First-principles data

| Compound | Symmetry | Case | Functional | Result |
|---|---|---|---|---|
| HfRuGe (hafnium ruthenium germanide) | Pnma | +1% (100) biaxial strain, out-of-plane dimension fixed | r2SCAN+SOC | density of states N(E) averaged over approximately E_F ± 0.4 eV 0.341 states/eV per atom |
| ordered Mg0.25Cd0.25Zn0.25Hg0.25Se | Pmm2 | - | HSE06 | calculated E_g (direct) 1.567 eV |
| ordered Ba0.25Ca0.75S | Cmmm | - | MACE-MPA-0 (machine-learned potential) | isotropic shear modulus μ (Hill approximation) 32.54 GPa; E_Hill 80.61 GPa; VRH Poisson's ratio 0.238; polycrystalline longitudinal sound velocity 5.553 km/s; shear sound speed (polycrystalline) 3.254 km/s; elastic-constant Debye temperature T_D 362.3 K |
| H1 Hg1 Li1 Se1 | R-3m | - | PET-OMat-S (machine-learned potential) | minimum optical phonon frequency ω_min at the Γ point (imaginary modes negative) -121.3 1/cm |